Calculated properties

According to HSE06 on r²SCAN geometries, an O atom (bonded to 1 In and 2 Ga; to 1 In, 2 Ga and 1 Zn without the defect; 3.01 Å from the defect) at an O vacancy (charge 0; the missing O was bonded to 1 In, 1 Ga and 2 Zn; nearest metals In at 1.5 Å, Ga at 1.8 Å, Zn at 2.2 Å, Zn at 2.7 Å and Ga at 3.5 Å) in amorphous InGaZnO4 (cooled at 3 K/ps) (remark: such values missed their lab check; a learned potential made the glass; includes a lasting rearrangement of the glass) has a NQCC C_Q for ¹⁷O of -3.22 MHz.